Calculated properties

When the (001) NiSi surface in Pmmn (slab thickness = 9.4 Å) is calculated with PBE, the work function is 4.16 eV. When NiSi (Pnma) is measured, the work function is 4.82 eV. We ran PBE on ReMoS₂Te₂ in Cm and found that its density of states within about 0.2 eV of the Fermi level is 0.434 states/eV per atom. We ran PET-OMat-S (machine-learned potential) on neutral Ta_Mo (site 1 of 2) in Mo₃TaS₈ in P-6m2 (36-atom cell, chemical potentials of the pure elements) (remark: doubtful: it includes the strain energy of another functional's geometry) and found that its formation energy is -0.43 eV. When the (11-20) TaHf surface in R-3m (slab thickness = 6.1 Å) is calculated with r2SCAN, the work function is 3.28 eV.